[r²SCAN+SOC] Rb2HgSnSe4 [I-42m]: spin-splitting energy ΔE (VB) = 0.00 meV, valence-band spin-splitting constant = 0.05 eV Å, spin splitting of the conduction band = 0.00 meV
[r²SCAN+SOC] RaAl2Sb2O7 [R32]: spin-splitting energy ΔE (VB) = 3 meV, valence-band spin-splitting constant = 0.06 eV Å, spin splitting of the conduction band = 8 meV
[r²SCAN+SOC] C30H26F8S2 [P-1]: spin-splitting energy ΔE (VB) = 0.00 meV, valence-band spin-splitting constant = 0.00 eV Å, spin splitting of the conduction band = 0.00 meV, spin-splitting coefficient αCB = 0.00 eV Å
[r²SCAN+SOC] LaInPo2 [Amm2]: spin-splitting energy ΔE (VB) = 61 meV, spin splitting of the conduction band = 13 meV, spin-splitting coefficient αCB = 0.97 eV Å
[r²SCAN+SOC] TlTaOCl4 [C2]: spin-splitting energy ΔE (VB) = 0.00 meV, spin splitting of the conduction band = 0.00 meV, spin-splitting coefficient αCB = 0.07 eV Å
[r²SCAN+SOC] CsCdAuSe2 [Cmme]: spin-splitting energy ΔE (VB) = 0.00 meV, valence-band spin-splitting constant = 0.00 eV Å, spin splitting of the conduction band = 0.00 meV, spin-splitting coefficient αCB = 0.00 eV Å
[r²SCAN+SOC] Rb2Ge4O7 [P-3m1]: spin-splitting energy ΔE (VB) = 0.00 meV, valence-band spin-splitting constant = 0.00 eV Å, spin splitting of the conduction band = 0.00 meV, spin-splitting coefficient αCB = 0.00 eV Å
[r²SCAN+SOC] Rb2KNaO2 [Ibam]: spin-splitting energy ΔE (VB) = 0.00 meV, valence-band spin-splitting constant = 0.00 eV Å, spin splitting of the conduction band = 0.00 meV, spin-splitting coefficient αCB = 0.00 eV Å
[r²SCAN+SOC] PbAc2MgO6 [P21/c]: spin-splitting energy ΔE (VB) = 0.00 meV, valence-band spin-splitting constant = 0.00 eV Å, spin splitting of the conduction band = 0.00 meV, spin-splitting coefficient αCB = 0.00 eV Å
[r²SCAN+SOC] K4HCl2F [P2/m]: spin-splitting energy ΔE (VB) = 0.00 meV, valence-band spin-splitting constant = 0.00 eV Å, spin splitting of the conduction band = 0.00 meV, spin-splitting coefficient αCB = 0.00 eV Å
[r²SCAN+SOC] RbLi2VS4 [Ama2]: spin-splitting energy ΔE (VB) = 0.00 meV, spin splitting of the conduction band = 0.00 meV
[r²SCAN+SOC] K2CuGeBr5 [Cmc21]: spin-splitting energy ΔE (VB) = 32 meV, valence-band spin-splitting constant = 0.37 eV Å, spin splitting of the conduction band = 0.00 meV
[r²SCAN+SOC] Ba6Lu2W3O18 [R-3m]: spin-splitting energy ΔE (VB) = 0.00 meV, valence-band spin-splitting constant = 0.00 eV Å, spin splitting of the conduction band = 0.00 meV, spin-splitting coefficient αCB = 0.00 eV Å
[r²SCAN+SOC] TaNiGa [F-43m]: spin-splitting energy ΔE (VB) = 0.00 meV, valence-band spin-splitting constant = 0.05 eV Å, spin splitting of the conduction band = 7 meV, spin-splitting coefficient αCB = 0.33 eV Å
[r²SCAN+SOC] CsMgAsCl6 [P312]: spin-splitting energy ΔE (VB) = 10 meV, spin splitting of the conduction band = 170 meV
[r²SCAN+SOC] La3N2Br3 [Cmcm]: spin-splitting energy ΔE (VB) = 0.00 meV, valence-band spin-splitting constant = 0.00 eV Å, spin splitting of the conduction band = 0.00 meV, spin-splitting coefficient αCB = 0.00 eV Å
[r²SCAN+SOC] Li4AuI5 [R3m]: spin-splitting energy ΔE (VB) = 0.00 meV, spin splitting of the conduction band = 4 meV, spin-splitting coefficient αCB = 0.30 eV Å
[r²SCAN+SOC] C19H12ClN3O [P-1]: spin-splitting energy ΔE (VB) = 0.00 meV, valence-band spin-splitting constant = 0.00 eV Å, spin splitting of the conduction band = 0.00 meV, spin-splitting coefficient αCB = 0.00 eV Å
[r²SCAN+SOC] AuSH [Aem2]: spin-splitting energy ΔE (VB) = 0.00 meV, valence-band spin-splitting constant = 0.13 eV Å, spin splitting of the conduction band = 150 meV, spin-splitting coefficient αCB = 1.2 eV Å
[r²SCAN+SOC] ZrAs8O18 [C2/c]: spin-splitting energy ΔE (VB) = 0.00 meV, valence-band spin-splitting constant = 0.00 eV Å, spin splitting of the conduction band = 0.00 meV, spin-splitting coefficient αCB = 0.00 eV Å
[r²SCAN+SOC] KNaSnF6 [Pna21]: spin-splitting energy ΔE (VB) = 0.00 meV, spin splitting of the conduction band = 0.00 meV
[r²SCAN+SOC] KBi2SbO6 [R3]: spin-splitting energy ΔE (VB) = 24 meV, valence-band spin-splitting constant = 0.14 eV Å, spin splitting of the conduction band = 550 meV
[r²SCAN+SOC] CaZr(PO4)2 [C2/m]: spin-splitting energy ΔE (VB) = 0.00 meV, valence-band spin-splitting constant = 0.00 eV Å, spin splitting of the conduction band = 0.00 meV, spin-splitting coefficient αCB = 0.00 eV Å
[r²SCAN+SOC] C3H12NNaO8P2 [P-1]: spin-splitting energy ΔE (VB) = 0.00 meV, valence-band spin-splitting constant = 0.00 eV Å, spin splitting of the conduction band = 0.00 meV, spin-splitting coefficient αCB = 0.00 eV Å